{"compound": "wurtzite CdSe (P63mc) with Al on 1.39% of the Cd sites (2.4×10²⁰ cm⁻³)", "system": "periodic array of neutral dopants, at the undoped r2SCAN+rVV10 lattice, no spin-orbit coupling", "method": "DFT-r2SCAN", "remark": "not checked against measurements", "calculated host E_g without dopants [eV]": 1.120}
{"compound": "a-HfO2 with OH coverage of 6.7 nm⁻²", "system": "C atom (in C6H19AlN3; bonded to 3 H and N; one of 6 alike) of reacted Al(NMe2)3 (turned into C6H19AlN3 (with H from the slab, on Hf and O)), coverage = 0.84/nm2", "method": "r²SCAN+rVV10", "remark": "one small patch, and a learned potential made the glass; other products may be lower", "smallest bond length d(C–H) [Å]": 1.09, "longest C–H bond length [Å]": 1.10, "r(C-N) [Å]": 1.47, "height z (z = 0 at the top heavy atom of the adsorbate-free surface) [Å]": 1.6}
{"compound": "reaction N2H4* → 2 NH2* on Ru(10-15) precovered with 1.8 PhEt per nm²", "system": "1.69 nm² cell, PhEt: ethylbenzene", "method": "harmonic transition-state theory on optB88-vdW//rev-vdW-DF2", "remark": "the same calculation in rev-vdW-DF2 missed its lab check on clean surfaces' barriers", "decadic logarithm of the forward rate coefficient in s⁻¹ at 200 °C": 10.8, "decadic logarithm of the forward rate coefficient in s⁻¹ at 300 °C": 11.2, "decadic logarithm of the forward rate coefficient in s⁻¹ at 400 °C": 11.6, "log₁₀(k_−1/s⁻¹), reverse step, per site with θ = 1 for each reacting adsorbate, T = 300 °C": -12.9}
{"compound": "silver adatom on aluminum (110)", "method": "transition-state theory on r²SCAN+rVV10", "remark": "this method missed its lab check on barriers; the prefactor is assumed, and may be tenfold off", "exchange rate per path with a surface atom at 25 °C [s⁻¹]": 890000, "exchange rate per path with a surface atom at 100 °C [s⁻¹]": 1.7e+07, "exchange rate per path with a surface atom at 250 °C [s⁻¹]": 5.2e+08, "exchange rate per path with a surface atom at 400 °C [s⁻¹]": 3.4e+09}
{"compound": "the second intermediate in the aqueous cleavage of the B-O bond of B(OH)2-OSi(OH)3 (a cluster model of borosilicate glass) by OH⁻", "system": "6 further explicit waters, etchant at 1 mol/L, associative path; at this point: adduct", "method": "ωB97M-V/SMD//B3LYP-D4", "B–O(leaving group) Wiberg bond index": 0.72, "IAO partial charge of the central B [e]": 0.86, "leaving-oxygen IAO charge [e]": -0.90}
{"compound": "NiSi", "space_group": "Pnma", "system": "Ir migration by the vacancy mechanism, starting from Ir on Si's site and a vacancy of Si, whose lowest pair has Ir moved to Ni's site, axes b < a < c, rich limits set by the pure elements or spontaneous vacancies, ignoring other compounds", "method": "PBEsol on r²SCAN geometries", "remark": "the same calculation in r2SCAN missed its lab check; diffusion in real samples may be far faster", "activation energy for diffusion including vacancy formation in the nickel-rich limit [eV]": 1.57, "activation energy for diffusion including vacancy formation in the silicon-rich limit [eV]": 2.76}
{"compound": "4H-carborundum", "system": "B_Si–Sc_Si complex, 4H polytype, charge 0, C1 symmetry, local vibrational mode: the 3rd highest of 3, mostly of atoms other than the defect's B, in a phonon gap", "method": "DFT-r2SCAN", "remark": "its lab check passed, but had no case like this", "isotopic shift Δν in the harmonic approximation (¹⁰B relative to ¹¹B at the B atom of the defect) [cm⁻¹]": 1.1, "harmonic wavenumber shift on replacing ¹²C with ¹³C at a neighboring site 1.84 Å from the defect B atom [cm⁻¹]": -10.8}
{"compound": "diamond (carbon)", "system": "Mg_C–S_C complex, global-minimum configuration found for each charge state", "method": "DD-r²SCAN", "relaxation volume for q = +1, E_F at the VBM [Å³]": 15.4, "charge-state +1 relaxation volume, Fermi level pinned to the conduction band edge [Å³]": 16.2, "rate of change of the formation energy with equibiaxial tensile strain in (001), charge +1, Fermi level at the top of the valence band [meV/%]": -803, "strain derivative of the defect formation energy for uniaxial stress along [110] (tensile strain positive), charge state +1, E_F at the VBM, minimum over defect orientations [meV/%]": -542, "formation energy change per unit tensile strain under [110] uniaxial stress, highest value over orientations, q = +1, E_F at the valence band maximum [meV/%]": -253}
{"compound": "cubic lanthanum(III) oxide", "space_group": "Ia-3", "system": "Pd_i center", "method": "r²SCAN with HSE06 band edges", "remark": "a lower state may be missing", "zero-phonon energy for electron capture at a centre of charge +2 [eV]": 2.86, "reorganization energy for electron capture by the q = +2 defect [eV]": 1.51, "average phonon energy ⟨ħω⟩ for electron trapping at a defect of charge +2 [meV]": 52, "Huang–Rhys factor (lower bound) for electron capture in the +2 charge state": 29.0, "classical NMP barrier (e⁻ capture, initial charge state +2) [eV]": 0.30, "emission FWHM at 300 K for electron capture in charge state +2 [eV]": 0.75}
{"compound": "Si(100)-p(2×2) (clean, buckled dimers)", "system": "C atom (in C4H10N; bonded to 3 H and C; one of 2 alike) of reacted SiH2(NEt2)2 (split into C4H12NSi (on Si) and C4H10N (on Si)), coverage = 0.42/nm2", "method": "HSE06 ΔSCF on r²SCAN+rVV10 geometries", "remark": "not checked against measurements; other products may be lower", "carbon 1s binding-energy shift relative to gas-phase SiH2[N(C2H5)2]2 C bonded to 3 H and C [eV]": -0.75}
{"compound": "MoN", "space_group": "Pnma", "system": "interstitial B, another low site, B next to 3 N, 1.65 Å from the nearest ideal N site", "method": "DFT-r2SCAN", "remark": "not checked against measurements", "energy relative to r2SCAN's most stable site (B next to 1 N, host N displaced off the lattice sites), without zero-point energy [eV]": 0.14}
{"compound": "F migration toward the interior of Ti5Si3 at its Si/Ti-terminated (0001) facet", "system": "F overlayer of areal density 10.4 nm⁻² (5 atoms per cell), most weakly held atom penetrating from its optimal site no more than 2.15 Å beneath the surface to its optimal site 2.15 to 4.3 Å beneath it, remainder left adsorbed", "method": "BEEF-vdW + harmonic transition-state theory on rescaled rev-vdW-DF2 geometries and vibrations", "remark": "not checked against measurements", "common logarithm of the first-order rate constant (s⁻¹) at 200 °C": -2.7, "common logarithm of the first-order rate constant (s⁻¹) at 300 °C": -0.1, "common logarithm of the first-order rate constant (s⁻¹) at 400 °C": 1.8}
{"compound": "a-In–Ga–Zn–O with cation ratio In:Ga:Zn = 1:4:1", "system": "Ga atom (bonded to 5 O; 3.88 Å from the defect) at interstitial H (charge -1; as H on metal; nearest metals Ga at 1.7 Å, Zn at 1.8 Å, Ga at 2.8 Å, Ga at 3.0 Å and Ga at 3.1 Å)", "method": "DFT-r2SCAN", "remark": "not checked against measurements; a learned potential made the glass; usually not the lowest form at this charge; without the cell's charged background, about 0.2 eV higher per unit of positive charge; with the core hole its sign may differ", "initial-state chemical shift of the Ga 1s binding energy from its mean in the defect-free film [eV]": -0.42, "Ga 1s binding energy shift without final-state effects, relative to the same atom in the absence of the defect [eV]": -0.01}
{"compound": "amorphous In-Ga-Zn oxide (In:Ga:Zn = 2:3:1)", "system": "O atom (bonded to 1 In and 2 Ga; 3.82 Å from the defect) at an O vacancy (charge +2; the missing O was bonded to 2 In, 1 Ga and 1 Zn; nearest metals In at 2.0 Å, Zn at 2.0 Å, In at 2.4 Å, Ga at 2.6 Å and Ga at 3.6 Å)", "method": "HSE06 on r²SCAN geometries", "remark": "such values missed their lab check; a learned potential made the glass", "¹⁷O quadrupole coupling constant (C_Q) [MHz]": 5.33}
{"compound": "Co(CO)4 adsorbed on the C2H5-precovered (3.3 nm⁻²), Al/Co-terminated CoAl(110) surface", "system": "A = 0.91 nm²", "method": "RPBE//rev-vdW-DF2", "remark": "the same calculation in rev-vdW-DF2 missed its lab check on clean surfaces; it may split as it lands", "surface binding energy of the adsorbate, E_b (negative if bound) [eV]": -2.10}
{"compound": "adsorbate-free β-Si3N4(10-10)", "system": "C atom (bonded to 3 H and Si; C-Si 1.87 Å) of intact adsorbed SiMe3(NMe2), coverage = 0.76/nm2", "method": "r²SCAN on r²SCAN+rVV10 geometries", "remark": "a bond of the surface opens", "Bader atomic charge q(C) in the electronic ground state [e]": -0.74, "Bader atomic charge q(C) in the core-hole final state, hole charge counted [e]": -1.41, "extra electrons in the adsorbate's Bader volumes with the core hole relative to the ground state (overestimate of charge transfer)": 0.10}
{"compound": "polar orthorhombic (Pca21) HfO2 with Sc on 6.25% of the cation sites and Mo on 3.12% of the cation sites", "system": "zero pressure, single Hf29Sc2MoO64 SQS realization, uniform (no nucleation or domain walls) switching via Pbcm with through-plane O displacement past the cations", "method": "r²SCAN+rVV10", "remark": "this method missed its lab check; real films switch at far lower fields", "intrinsic coercive field from max. dE/dP along the path, forward switching [MV/cm]": 17.4, "intrinsic E_c from the steepest slope of the path (backward) [MV/cm]": 17.4}
{"compound": "reaction Ir(MeCp)(chd)* → Ir(cyclo[CH2CHCHCHCHCH])(MeCp)* + H* on Ir(211) precovered with 7.7 O per nm²", "system": "1.82 nm² cell, chd: 1,3-cyclohexadiene", "method": "harmonic transition-state theory on optB88-vdW//rev-vdW-DF2", "remark": "the same calculation in rev-vdW-DF2 missed its lab check on clean surfaces' barriers; an adsorbate's ring lies on the surface, and has nearly left its metal; an adsorbed state may be short-lived; the barrier may be far too high, as the path may not begin at the reactant's lowest pose; may be too fast, as any rise to the separated fragments isn't counted", "decadic logarithm of the forward rate coefficient in s⁻¹ at 200 °C": -0.8, "decadic logarithm of the forward rate coefficient in s⁻¹ at 300 °C": 1.4, "decadic logarithm of the forward rate coefficient in s⁻¹ at 400 °C": 2.9}
{"compound": "indium cluster (n = 4) on a bare InP(110) substrate", "system": "lowest-energy structure lying parallel to the surface", "method": "r²SCAN+rVV10", "remark": "the flat form isn't level", "min. d(In–In), intracluster [Å]": 3.00, "minimum distance to surface P atoms [Å]": 2.70, "net Bader charge of the cluster [e]": 1.15, "total Hirshfeld spin moment of the cluster [μ_B]": 0.0, "cluster adhesion energy referenced to the unrelaxed gas-phase cluster in its supported shape (positive means bound) [eV]": 5.66}
{"compound": "clean AlSb(110)", "system": "neutral In atom on Al's site, 1.61 nm² cell", "method": "r²SCAN+rVV10", "mean In–host bond length ⟨d⟩ at a site in the outermost atomic layer [Å]": 2.79, "average indium–host bond length (indium in the second atomic layer) [Å]": 2.83, "mean In–host bond length d_avg at a site in the third atomic layer [Å]": 2.80, "average bond length between In and its host neighbors in the fourth atomic layer [Å]": 2.79, "mean In-host bond distance (In in the 6th atomic layer) [Å]": 2.79}
{"compound": "gaseous TaH2(NH2NH)Cp2", "method": "ωB97X-D3(BJ)", "electric dipole moment [D]": 3.73}
{"compound": "*CH3CHC → *CH2CHC + *H on Mo5Si3(110) (Si-terminated)", "method": "rev-vdW-DF2", "TS C···H distance (bond cleavage) [Å]": 1.69, "magnitude of the imaginary frequency at the transition state in the rigid-slab approximation [cm⁻¹]": 790, "net atomic Bader charges summed over the adsorbate in the transition state [e]": -1.50, "ZPE correction to E_a,fwd [eV]": -0.17}
{"compound": "vacant O site near the junction of SiO2 with the (001) surface of Ge", "system": "0.5 Å into the amorphous SiO2 from interface 1, total charge 0, reaction: Si-Ge + H2O → Si-OH + H-Ge", "method": "DFT-r2SCAN", "remark": "one path at one site in one model; may include a change elsewhere in the stack; not checked against measurements", "energy of the final state relative to the initial state [eV]": -0.30}
{"compound": "amorphous In-Ga-Zn oxide (In:Ga:Zn = 1:1:2)", "system": "Zn atom (bonded to 4 O; 3.28 Å from the defect) at an O vacancy holding one H (charge +1; as H on metal; the missing O was bonded to 1 Ga and 3 Zn; nearest metals Zn at 1.8 Å, Zn at 1.8 Å, Zn at 2.2 Å, Ga at 2.7 Å and Zn at 3.3 Å)", "method": "DFT-r2SCAN", "remark": "such values missed their lab check; a learned potential made the glass", "⁶⁷Zn C_Q [MHz]": -22.2, "η (EFG)": 0.54}